With DD-r2SCAN, we obtain for substitutional Ag on the Ga site in CuAu-I ordered InGaAs<sub>2</sub> (ordered phase of the alloy, minimum-energy defect configuration at each q) (remark: not checked against measurements) a P<sub>min</sub> (q = -2, E<sub>F</sub> at VBM), lowest principal value of the elastic dipole tensor P<sub>ij</sub> (P > 0 for expansion) of 1.9 eV, a median eigenvalue of P<sub>ij</sub> for q = -2 and E<sub>F</sub> = E<sub>v</sub> (positive = lattice expansion) of 1.9 eV and a highest principal component of the elastic dipole tensor, P<sub>max</sub> (charge state -2, Fermi level at the valence band maximum, positive for expansion of the host) of 5.8 eV.